rocksalt-structured MgO/CaO superlattice with (111) interfaces, repeating sequence of 2 then 2 cation planes, unstressed cell; HSE06 on r2SCAN+rVV10 geometries (remark: not checked against measurements); energy referenced to 0.5 MgO and 0.5 CaO in the rock-salt structure 194.9 meV per formula unit
Zn2SnO4 [P4122], La-for-Sn substitution (La_{Sn}), Δμi = 0 for all elements, relative to the elemental phases; r2SCAN with HSE06 band edges (remark: not checked against measurements); defect formation energy with EF halfway between the VBM and CBM -1.32 eV; energetically most favorable charge state, Fermi level halfway between VBM and CBM -1 e
reaction Ni(iPr-dad)2* + O* → Ni(CH3CH(CH3)NCHCHNC(CH3)CH3)(iPr-dad)* + OH* on Ni(111), iPr-dad: 1,4-diisopropyl-1,4-diazabutadiene; RPBE//rev-vdW-DF2 (remark: this method puts whole depositions too far uphill; close to its periodic image, so may depend on the cell's size); reaction energy for separately adsorbed reactants and products -0.40 eV
aqueous reaction H2O + H16GeO2Si9 (SMILES O[Si]1(O)[SiH]2[SiH2][SiH]3[SiH2][SiH]([SiH2]2)[SiH2][GeH]1[SiH2]3) → H18GeO3Si9 (SMILES O[Si](O)(O)[SiH]1[SiH2][SiH]2[SiH2][GeH2][SiH2][SiH]([SiH2]2)[SiH2]1), undissociated solutes at 1 mol L⁻¹ in pure water, no explicit solvent molecules; LC-ωPBE-D3(BJ)/SMD//B3LYP-D4 (remark: checked against only a few measurements); reaction free energy at 25 °C -48.2 kJ mol⁻¹
β-Si3N4(0001) surface with 6.0 OH and 6.0 NH groups per nm², Cl atom (bonded to Al; accepting an H bond from O; one of 3 alike) of intact adsorbed AlCl3, surface concentration Γ = 0.67 nm⁻²; PBEsol ΔSCF on r2SCAN+rVV10 geometries (remark: not checked against measurements; the surface is metastable, as it has a lower form; a bond of the surface opens); Cl 2p3/2 binding energy shift relative to Cl bonded to Al in gas-phase AlCl3 -1.75 eV
pristine (0001) facet of Ti, ordered monolayer of the carboxylic acid C9H18O2 (R-COOH → RCOO* + ½ H2, R = octyl), surface density 5.39 molecules per nm², 2 in each cell; optB88-vdW on rev-vdW-DF2 geometries (remark: not checked against measurements; r2SCAN+rVV10's magnetism here may be an artefact; noisy by about 0.05 eV); work function of the surface without the monolayer 4.58 eV
pristine tantalum (110) substrate, surface Ta atom (bonded to H and 10 Ta, and to C and Al of the adsorbate; 0.1 Å above the adsorbate-free surface's top heavy atom) beside reacted AlMe2Cl (split into C2H5Al (on Ta), H (on Ta) and Cl (on Ta)), surface concentration Γ = 0.81 nm⁻²; RPBE ΔSCF on r2SCAN+rVV10 geometries (remark: its lab check passed, but had no case like this; other products may be lower); EB(Ta 4f7/2) (EF = 0, calibrated to one experimental line) 22.14 eV; Ta 4f7/2 CLS relative to the substrate component 0.58 eV
the reaction AlI3* → AlI2* + I* on Al/Rh-terminated RhAl(110) precovered with 3.0 PF3 per nm², 1.01 nm² cell; harmonic transition-state theory on optB88-vdW//rev-vdW-DF2 (remark: the same calculation in rev-vdW-DF2 missed its lab check on clean surfaces' barriers; a bond is so stretched that an adsorbate may be little more than its pieces; an adsorbed state may be short-lived; it may split as it lands; the layer rearranges into a higher form than its reference, and a lower one may exist; no saddle, as the path falls straight to the products; may be too fast, as any rise to the separated fragments isn't counted); log10 of the rate constant of the forward reaction in s⁻¹ at 200 °C 11.2; log10 of the rate constant of the forward reaction in s⁻¹ at 300 °C 11.5; log10 of the rate constant of the forward reaction in s⁻¹ at 400 °C 11.6
initially bare tetragonal SrTiO3(001), TiO2-ended, after replacing 9.9 O per nm² by S, 1.21 nm² supercell; r2SCAN+rVV10 (remark: a rebuilt layer, which a real surface needn't reach; from a provisional projection); avg. ICOHP (Sr–O back bonds, intact), before modification, surface Sr binding 2 added S -0.57 eV; mean ICOHP of remaining strontium–oxygen back bonds after the modification at surface Sr attached to 2 added S -0.65 eV
α-cristobalite SiO2(101) with 4.9 single silanols per nm², C atom (in C6H19HfN4; bonded to 3 H and N; one of 2 alike) of the adsorbed product of the step O-Hf(NEtMe)3* + N2H4 → O-Hf(NEtMe)2(NHNH2)* + HNEtMe (earlier: Hf(NEtMe)4 binds at O-H and loses NEtMe as HNEtMe), coverage 0.61 per nm²; r2SCAN ΔSCF on r2SCAN+rVV10 geometries (remark: not checked against measurements; the product may have lower forms); C 1s core-level shift (CLS) vs. C bonded to 3 H and N in gas-phase TEMAH, averaged over 4 such atoms 0.09 eV; ΔBE_initial(C 1s) vs. C bonded to 3 H and N in gas-phase Hf(NEtMe)4, 4-atom mean 0.48 eV; screening contribution to the C 1s CLS relative to gas-phase TEMAHf (C bonded to 3 H and N, averaged over 4 such atoms) -0.39 eV
gaseous VO(OEt)3⁻, doublet, anion of: triethoxooxovanadium; ωB97X-D3(BJ); Hirshfeld charge q(V) 0.48 e; Hirshfeld partial charge on the terminal oxygen bound to the central vanadium -0.46 e; least positive Hirshfeld charge on one ethoxo ligand -0.36 e; most positive Hirshfeld charge on one ethoxo ligand -0.32 e; Hirshfeld ρs(V) 0.95; Hirshfeld ρs of the terminal O at the central V -0.05
Al(N(CH3)2)(Me-amd)* → Al(N(CH3)2)* + Me-amd* on the Al/Ru-terminated RuAl(110) surface, Me-amd: N,N'-dimethylacetamidinate; RPBE//rev-vdW-DF2; activation barrier relative to the adsorbed reactant 0.94 eV
alpha-Al2O3 [R-3c], C on Al's site next to Ga on Al's site, charge +3, spin 1, about C1 symmetry, nucleus: O with 3 Al at 1.84 to 2.03 Å, 2.81 Å from the atom with the most spin; HSE; site-projected net spin of p character (PAW sphere) 0.591 electrons
interstitial H near the interface of nitrided SiO2 on Si0.75Ge0.25(110) strained to Si, 5.1 Å from interface 2 in a-SiO2, bonded to 1 O for q = +1 and to 1 Si for q = -1; HISS (remark: one site in one model; one charge is only metastable; its depth differs with its charge; the same calculation in HSE06 missed its lab check); +1/0 trap level above the Si0.75Ge0.25 valence band edge 1.61 eV; 0/-1 trap level above the Si0.75Ge0.25 valence band edge -0.17 eV
amorphous Ga2O3, O atom (bonded to 3 Ga; 3.89 Å from the defect) at interstitial H (charge -1; as a hydroxyl; nearest metals Ga at 2.3 Å, Ga at 2.3 Å, Ga at 2.4 Å, Ga at 2.5 Å and Ga at 2.9 Å); HSE06 on r2SCAN geometries (remark: such values missed their lab check; a learned potential made the glass; metals trap two of the electrons; includes a lasting rearrangement of the glass); ¹⁷O quadrupolar coupling constant C_Q 5.45 MHz
layered hexagonal phase of AlN containing magnesium at 16.7% and hafnium at 16.7% of the cation sites, constrained to stay flat, wz (0001) in-plane lattice, ε∥ = +3%, 1 SQS, Al32Mg8Hf8N48; HSE06 on r2SCAN+rVV10 geometries (remark: this method missed its lab check); calculated energy gap (counting any defect levels) 2.05 eV